DFT results

PSeSi (space group C2), start: r²SCAN by GW (G0W0@r²SCAN) → computed VBM–CBM gap 3.05 eV
F₇Tl₂V (space group Fd3̄m) by hybrid DFT (HSE06) → computed VBM–CBM gap 2.10 eV
CaHfO₅Si (space group C2/c) by hybrid DFT (HSE06) → computed VBM–CBM gap 6.71 eV
Ag₂CsSSe₃V (space group Ama2) by G0W0 with spin-orbit coupling → computed VBM–CBM gap 1.98 eV